compound	case	functional	remark	overall reaction barrier, taken as the greatest climb from any state to a later one on the energy profile including desorption [eV]
α-cristobalite SiO2(101) surface with 4.9 single silanols/nm²	etch step (*O)3SiF + HCl(g) + H2O(g) → (*O)2SiClF + *OH + H2O(g) (HCl breaking the Si-O back bond, with H2O as the proton's relay), 1.63 nm² cell	HSE06-D3(BJ)//r2SCAN+rVV10 with a CCSD(T) cluster correction	r2SCAN+rVV10 missed its lab check on barriers; a better way to the gas may need less; a higher saddle may lie on the way; a proton is already shared or passed in the adsorbed state	2.05